Computed values

Calculations on the reaction Al(C2H5)(acac)* → Al(acac)* + C2H5* on Al/Ru-terminated RuAl(110) (acac: acetylacetonate) with r²SCAN+rVV10//rev-vdW-DF2 (remark: the same calculation in rev-vdW-DF2 missed its lab check; the slab's lower magnetic state isn't used) yield an activation barrier from the adsorbed reactant of 0.57 eV.

With r²SCAN+rVV10//rev-vdW-DF2, we obtain for the reaction HCHO* → CH2* + O* on Ir(100) (remark: the same calculation in rev-vdW-DF2 missed its lab check) an activation barrier from the adsorbed reactant of 0.92 eV and an energy of the transition state relative to the gas-phase reactant of -0.91 eV.

With optB88-vdW//rev-vdW-DF2, we obtain for the dissociation of adsorbed SiH2Cl2 into adsorbed SiH2Cl and Cl on the Ta-covered, Si-terminated TaSi2(10-12) surface (17.7 Ta nm⁻²) (1.53 nm² cell) (remark: the same calculation in rev-vdW-DF2 missed its lab check on clean surfaces' barriers; the surface itself rearranges; an adsorbed state may be short-lived; it may split as it lands; the layer has a lower arrangement that the search missed; further bonds break past the saddle) an activation barrier from the adsorbed reactant of 0.01 eV.

Calculations on the reaction CHCHCHCHCHCH* → CHCHCHCHCCH* + H* on W(110) with rev-vdW-DF2 (remark: this method missed its lab check) yield an activation barrier from the adsorbed reactant of 0.14 eV.

With rev-vdW-DF2, we obtain for the cleavage of one Al–Cl bond in adsorbed Al(N(CH3)2)Cl2 to give adsorbed Al(N(CH3)2)Cl and Cl on Al-terminated NiAl(100) (remark: this method missed its lab check) an activation barrier from the adsorbed reactant of 0.25 eV and an energy of the transition state relative to the gas-phase reactant of -2.83 eV.

Calculations on the elementary step BH2N(C(CH3)(NCH3))(CH3)* → BH2* + Me-amd* on the (0001) surface of ruthenium (Me-amd: N,N'-dimethylacetamidinate) with optB88-vdW//rev-vdW-DF2 (remark: the same calculation in rev-vdW-DF2 missed its lab check; a lower, chelated state may have been missed) yield an activation barrier from the adsorbed reactant of 0.86 eV.

With r²SCAN+rVV10//rev-vdW-DF2, we obtain for the bond-breaking step Al(CH3)3Cl* → Al(CH3)2Cl* + CH3* on the Al/Cu-terminated (101) slab of θ-CuAl2 (remark: the same calculation in rev-vdW-DF2 missed its lab check) an activation barrier from the adsorbed reactant of 0.20 eV.

With optB88-vdW//rev-vdW-DF2, we obtain for the reaction SiH3CH3* → SiH2CH3* + H* on Si-terminated tetragonal MoSi2(112) precovered with 16.9 Si per nm² (1.24 nm² cell) (remark: the same calculation in rev-vdW-DF2 missed its lab check on clean surfaces' barriers; the surface itself rearranges; the layer rearranges into a lower form than its reference; the layer has a lower arrangement that the search missed; counts from the reactant's rearranged layer) an activation barrier from the adsorbed reactant of 0.35 eV.

With RPBE//rev-vdW-DF2, we obtain for the reaction Ni(iPr-dad)2* → Ni(CH3CH(CH3)NCHCHNC(CH3)CH3)(iPr-dad)* + H* on Ni/Si-terminated NiSi(111) precovered with 0.6 iPr-dad per nm² (1.54 nm² cell, iPr-dad: 1,4-diisopropyl-1,4-diazabutadiene) (remark: the layer rearranges into a higher form than its reference, and a lower one may exist; the reactant is unbound in this method, so this means little) an activation barrier from the adsorbed reactant of 0.02 eV.

Calculations on the surface reaction N2H4(ads) → 2 NH2(ads) on Mo(321) with 2.4 preadsorbed Cp ligands per nm² (1.67 nm² cell) with optB88-vdW//rev-vdW-DF2 (remark: the same calculation in rev-vdW-DF2 missed its lab check on clean surfaces' barriers; the layer has a lower arrangement that the search missed) yield an activation barrier from the adsorbed reactant of 0.32 eV.

With optB88-vdW//rev-vdW-DF2, we obtain for CHCHCCC* dissociation into C2H2* and CCC* on the Co/Si-terminated CoSi2(110) surface (remark: the same calculation in rev-vdW-DF2 missed its lab check; a much lower path may exist) an activation barrier from the adsorbed reactant of 2.08 eV.

With rev-vdW-DF2, we obtain for CHCHC* dissociation into CHC* and CH* on the Si/Ti-terminated Ti5Si3(0001) surface (remark: this method missed its lab check; the program warned about an electronic state) an activation barrier from the adsorbed reactant of 1.19 eV.

Calculations on the fragmentation CH3NH(a) → CH3(a) + NH(a) on (210)-oriented HfSi with silicon termination (axis convention b < c < a) with rev-vdW-DF2 (remark: this method missed its lab check) yield an activation barrier from the adsorbed reactant of 1.28 eV.

Calculations on the reaction SiI2OH* → SiIOH* + I* on Si-terminated Mo5Si3(110) with RPBE//rev-vdW-DF2 yield an activation barrier from the adsorbed reactant of 0.34 eV.

With optB88-vdW//rev-vdW-DF2, we obtain for the NO* → N* + O* elementary step on the (110) facet of ZrAl3 in the D0₂₃ structure (Al termination) (remark: the same calculation in rev-vdW-DF2 missed its lab check) an activation barrier from the adsorbed reactant of 0.11 eV.

With r²SCAN+rVV10//rev-vdW-DF2, we obtain for the reaction Ni(CH2CHCH2)(Cp)* → Ni(CH2CHCH2)* + (Cp)* on Si-terminated NiSi2(111) precovered with 2.6 N(CH3)2 per nm² (1.15 nm² cell) (remark: the same calculation in rev-vdW-DF2 missed its lab check on clean surfaces' barriers) an activation barrier from the adsorbed reactant of 0.67 eV and an energy of the transition state relative to the gas-phase reactant of -0.78 eV.